Computed values

r2SCAN run on La3Pt7Ag2 (C2/m), neutral Pt-on-Ag antisite, 36-atom cell finished: electronic density of states near the Fermi level (within about 0.4 eV) = 0.534 states/eV per atom
r2SCAN run on VIn3Ga (R-3m) finished: volumetric mass density = 6.534 g/cc, mean nearest-neighbor separation = 2.651 angstrom, a-axis length = 8.992 angstrom, unit-cell parameter c = 5.065 angstrom, average distance from Ga to its 2 nearest neighbors = 2.532 angstrom, average distance from In to its 2 nearest neighbors = 2.729 angstrom
PBEsol run on LaPdGa (P-6m2), neutral La vacancy, 36-atom cell finished: electronic density of states near the Fermi level (within about 0.4 eV) = 0.763 states/eV per atom
r2SCAN run on Nb3Sb2Te5 (I-43m, cubic), P-for-Te substitution (4-fold site), 1 in 20 finished: a-axis length = 9.858 angstrom, average distance from the impurity site to the 4 nearest atoms = 2.792 angstrom, atomic volume change ΔΩ/Ω_0 = -1.105 %